DFT results

With r2SCAN, we obtain for monoclinic NbO₈TaY₂ (P2) (under 12 GPa) (remark: doubtful: the k-points may have missed a band edge, or a crossing of bands) an average electron effective mass of 3.76 m_e. Calculations on orthorhombic Si₂TaZr (Pmc2₁) with PET-OMAD-S (machine-learned potential) yield a formation energy of -0.8 eV/atom.